When the HoRu₂Si₂ (100) surface [I4/mmm, #139] (4.1 Å film) is calculated with DFT (r2SCAN), the net magnetic moment μ is 0.7 μ_B/atom.
We ran hybrid DFT (HSE06) on the V₂TiMoO₈ (010) surface [Cmm2, #35] (9.9 Å film) and found that its net magnetic moment μ is 0.3 μ_B/atom.
We ran DFT (PBEsol) on the (001) surface of LaCrF6 [Fm-3m] (4.2 Å film) and found that its net magnetic moment μ is 0.4 μ_B/atom.
We ran DFT (r2SCAN) on a (001) film of Rh3Ni4 (about 12 Å thick ({100} on the underlying cubic axes), with Ir for the outermost Rh) and found that its net magnetic moment μ is 0.8 μ_B/atom.
When the MnPd₃Al₄ (110) surface [P4/mmm, #123] (10.5 Å film) is calculated with HSE12, the net magnetic moment μ is 0.5 μ_B/atom.
We ran DFT (r2SCAN) on the (100) surface of DyNi2Si2 [I4/mmm] (3.9 Å film) (remark: doubtful: the cell isn't fully relaxed) and found that its net magnetic moment μ is 1.0 μ_B/atom.
We ran hybrid DFT (HSE06) on the NiTeO₄ (110) surface [Imma, #74] (6.4 Å film) (remark: not the ground state) and found that its net magnetic moment μ is 0.1 μ_B/atom.
When the Co₄Ga₃Ge (110) surface [P4/mmm, #123] (6.0 Å film) is calculated with hybrid DFT (HSE06), the net magnetic moment μ is 0.8 μ_B/atom.
We ran r2SCAN+rVV10 on the Nb₄VMn₅ (110) surface [P4/mmm, #123] (8.5 Å film) (remark: doubtful) and found that its net magnetic moment μ is 0.5 μ_B/atom.
When a slab model of the (100) surface of Co₃Pt₄Ni₂ (about 8 Å thick (on the ordered crystal's own axes), with Al for the outermost Pt) is calculated with hybrid DFT (HSE06), the net magnetic moment μ is 0.9 μ_B/atom.
We ran EV93 on TlCdCrCl₆ [P312, #149] and found that its net magnetic moment μ is 0.3 μ_B/atom.
We ran DFT (LDA) on OsO2Cl2 [I4/mmm] and found that its net magnetic moment μ is 0.0 μ_B/atom.